Computed values

compound  case  theory  remark  static relative permittivity  lab value
B3 aluminum antimonide  +2.4% (111) biaxial strain, out-of-plane dimension fixed  GGA-PBEsol  doubtful  14.2  unstrained AlSb (zincblende, F-43m): static permittivity 11